First-principles data

| Crystal | Symmetry | Functional | Remark | Energy of mixing from NaNbO3 and NaTaO3 in the R-3 structure [meV/atom] |
|---|---|---|---|---|
| rhombohedral Na2TaNbO6 | R3 | DFT (PBEsol) | doubtful: it includes the strain energy of another functional's geometry | 0.985 |